AlGaSb<sub>2</sub> (space group P-4m2), (100)-oriented surface, 19.6-Å-thick slab / PET-OMAD-S+D3(BJ) (machine-learned potential) / E<sub>surf</sub>: 0.83 J m-2
SnPbS2 (space group P4/mmm), (110) surface, 5.8 Å film / DFT-PBE (remark: doubtful: it includes the strain energy of another functional's geometry) / E<sub>surf</sub>: 0.06 J m-2
monoclinic AlGaO<sub>3</sub>, (100)-oriented surface, 5.8-Å-thick slab / DFT (LDA) / E<sub>surf</sub>: 0.88 J m-2
η-Sn<sub>4</sub>Au (space group Ccce), (001)-oriented surface, 9.8-Å-thick slab / DFT-PBE / E<sub>surf</sub>: 0.42 J m-2
wolframite-type scandium orthotantalate (space group P2/c), (010)-oriented surface, 17.0-Å-thick slab / r²SCAN+D3(BJ) / E<sub>surf</sub>: 1.25 J m-2
CoMnV<sub>2</sub>Sb<sub>2</sub> (space group R3m), (11-20)-oriented surface, 4.1-Å-thick slab / DFT-r2SCAN (remark: doubtful: it includes the strain energy of another functional's geometry) / E<sub>surf</sub>: 1.77 J m-2
SnO2 (space group P3221), (0001) surface, 8.3 Å film / MS2 (remark: doubtful: it includes the strain energy of another functional's geometry) / E<sub>surf</sub>: 0.49 J m-2
pyrite palladium diselenide, (010)-oriented surface, 9.5-Å-thick slab / DFT-PBE (remark: doubtful: it includes the strain energy of another functional's geometry) / E<sub>surf</sub>: 0.13 J m-2
Hf4AuCu (space group C2/m), (100) surface, 11.4 Å film / revPBE (remark: doubtful: it includes the strain energy of another functional's geometry) / E<sub>surf</sub>: 2.82 J m-2
AgSrAs (space group P6<sub>3</sub>/mmc), (11-20)-oriented surface, 6.7-Å-thick slab / DFT-r2SCAN / E<sub>surf</sub>: 0.94 J m-2
Pt2Ga3 (space group P-3m1), (0001) surface, 21.0 Å film / PET-OMAD-S (machine-learned potential) / E<sub>surf</sub>: 1.13 J m-2
PdPtGe<sub>2</sub> (space group Pmc2<sub>1</sub>), (010)-oriented surface, 6.2-Å-thick slab / DFT-PBEsol / E<sub>surf</sub>: 1.82 J m-2
L10 MnGa (space group P4/mmm), (110) surface, 3.8 Å film / DFT-PBEsol / E<sub>surf</sub>: 1.74 J m-2
rock-salt indium mononitride, (110)-oriented surface, 8.2-Å-thick slab / DFT-PBEsol / E<sub>surf</sub>: 1.71 J m-2
pyrite-type platinum dibismuthide, (001)-oriented surface, 10.1-Å-thick slab / rev-vdW-DF2 (remark: doubtful: it includes the strain energy of another functional's geometry) / E<sub>surf</sub>: 0.75 J m-2
SnZrSr<sub>2</sub>O<sub>6</sub> (space group P4/mbm), (100)-oriented surface, 11.6-Å-thick slab / PET-OMat-S (machine-learned potential) / E<sub>surf</sub>: 0.99 J m-2
Al<sub>5</sub>Cu<sub>2</sub> (space group P-1), (010)-oriented surface, 11.3-Å-thick slab / MACE-MPA-0 (machine-learned potential) (remark: doubtful) / E<sub>surf</sub>: 0.82 J m-2
YSeH (space group P-6m2), (11-20)-oriented surface, 7.6-Å-thick slab / LAK (remark: doubtful: it includes the strain energy of another functional's geometry) / E<sub>surf</sub>: 1.02 J m-2
scandium orthoaluminate (space group R3c), (11-20)-oriented surface, 5.1-Å-thick slab / DFT-PBE / E<sub>surf</sub>: 1.32 J m-2
Mg<sub>4</sub>S<sub>2</sub>SeTe (space group P3m1), (11-20)-oriented surface, 6.3-Å-thick slab / PET-MAD-S 1.6 (machine-learned potential) / E<sub>surf</sub>: 0.49 J m-2
HfTa2C3 (space group Immm), (001) surface, 4.8 Å film / PET-MAD-S 1.6 (machine-learned potential) / E<sub>surf</sub>: 4.09 J m-2
delta′-niobium(III) nitride, (10-10)-oriented surface, 5.1-Å-thick slab / DFT-PBE (remark: doubtful: it includes the strain energy of another functional's geometry) / E<sub>surf</sub>: 2.25 J m-2
FeCrTe<sub>2</sub> (space group Imm2), (010)-oriented surface, 11.4-Å-thick slab / AM05 (remark: doubtful: it includes the strain energy of another functional's geometry) / E<sub>surf</sub>: 0.82 J m-2
SnPb<sub>4</sub>S<sub>2</sub>Te<sub>3</sub> (space group R-3m), (11-20)-oriented surface, 4.4-Å-thick slab / DFT-r2SCAN / E<sub>surf</sub>: 0.17 J m-2
Ru<sub>2</sub>NbTi (space group P4/mmm), (110)-oriented surface, 8.6-Å-thick slab / DFT-r2SCAN / E<sub>surf</sub>: 2.41 J m-2
orthorhombic NaO<sub>4</sub>Cl (space group Cmcm), (001)-oriented surface, 14.2-Å-thick slab / PET-OMat-S (machine-learned potential) / E<sub>surf</sub>: 0.12 J m-2
PtRh (space group R-3m), (11-20)-oriented surface, 6.8-Å-thick slab / PET-OMAD-S (machine-learned potential) / E<sub>surf</sub>: 2.39 J m-2
MoVN<sub>2</sub> (space group P-3m1), (10-10)-oriented surface, 4.8-Å-thick slab / DFT-PBEsol / E<sub>surf</sub>: 2.34 J m-2
9R-zinc(II) sulfide, (11-20)-oriented surface, 7.7-Å-thick slab / Stillinger-Weber (force field) / E<sub>surf</sub>: 1.19 J m-2
PtF4 (space group Fdd2), (110) surface, 6.8 Å film / AM05 (remark: doubtful: it includes the strain energy of another functional's geometry) / E<sub>surf</sub>: 0.63 J m-2
L12 FeNi<sub>3</sub>, (111)-oriented surface, 8.1-Å-thick slab / DFT-PBEsol / E<sub>surf</sub>: 2.35 J m-2
SnGe2SeTe2 (space group P3m1), (11-20) surface, 6.4 Å film / DFT (LDA) (remark: doubtful: the cell's symmetry or starting geometry may have kept it from a lower structure) / E<sub>surf</sub>: 0.52 J m-2